Computed values

- HgCdTe2 in #84: r2SCAN+rVV10 D_calc 6.72 g/cm^3, E_compound − E_competing phases 72 meV atom⁻¹, cohesive energy 2.04 eV per atom
- CaSiN2 in I-42d: r2SCAN+rVV10 D_calc 3.36 g/cm^3, E_compound − E_competing phases 13 meV atom⁻¹, cohesive energy 5.65 eV per atom
- Ca3BiBO3 in P63/mmc: r2SCAN meta-GGA magnetization M 0.00 μ_B/atom
- CuHg2GaS4 in I-4, (110) surface: r2SCAN meta-GGA E_surf 0.53 J/m^2
- Ba5Bi2Te2 in R-3m: r2SCAN+rVV10 average volume per atom 45.6 Å^3/atom
- Rh5Pd2 in #166, (0001) face: DFT (PBEsol) E_surf 1.59 J/m^2
- CaPb2MgO6 in #146: HSE06 hybrid DFT calculated energy gap 1.92 eV
- KAgHgGeS4 in #82: r2SCAN meta-GGA r2SCAN electronic dielectric constant 6.46
- Y3Ni2Si3 in #63, (010) face, no spin: r2SCAN meta-GGA E_surf 1.03 J/m^2
- BaLaTi4As4O2 in P4/mmm: r2SCAN meta-GGA bulk modulus B_0 90 GPa
- NaYMnWO6 in #7, ion: O, by: vacancy, directions: 1: HSE06 (on a learned potential's structures, which DFT didn't relax again where its forces were small, with any size correction from that potential's own relaxations, and in HSE06's lattice) (remark: here with no correction for the supercell's size) O vacancy migration barrier along the lowest-energy path (HSE06) 1.20 eV
- NaLi2In3Rh4F24 in #148: r2SCAN meta-GGA average volume per atom 12.5 Å^3/atom
- AlSi2Te in #164: the study of doping limits (r2SCAN+rVV10, against HSE06's band edges) p-type doping limit relative to the valence band maximum -0.56 eV, n-type doping limit (E_CBM − E_F) 0.23 eV
- Zr2Se3S3 in P21/m: r2SCAN meta-GGA ΔE_f -1.32 eV per atom
- HfZr2O6 in #29, (100) face: r2SCAN meta-GGA E_surf 1.61 J/m^2
- ScHf3P4 in #221: r2SCAN+rVV10 ΔE_f -1.49 eV per atom
- AgAu2Sc2InO6 in #12: r2SCAN meta-GGA calculated energy gap 1.11 eV
- β-SO3 in P21/c, (10-2) surface: r2SCAN meta-GGA E_surf 0.02 J/m^2
- Mg4V2O9 in P-3c1: NEVPT2 position of the ³T_2(³F) band of Ni²⁺ 1.1 eV, Ni²⁺ ³A_2 → ³T_1(F) transition energy 1.86 eV, Ni(II) ³T1(P) d–d band energy 3.43 eV
- Ti(NO3)4 in P21/c: HSE06 hybrid DFT calculated energy gap 4.69 eV
- NaDyTe2 in R-3m: r2SCAN+rVV10 ΔE_f -1.57 eV per atom
- NaLi3Mg4Sb4O16 in #122: HSE06 hybrid DFT calculated smallest direct band-gap energy E_g,dir 4.77 eV
- Fe3Al4 in C2/m, (201) surface: r2SCAN meta-GGA E_surf 1.97 J/m^2
- ZnBeS2 in #33, start: r²SCAN: G0W0 from r2SCAN lowest direct r2SCAN+G0W0 bandgap 5.25 eV, offset of the smallest direct gap above the band gap in G0W0 starting from r2SCAN 0.00 eV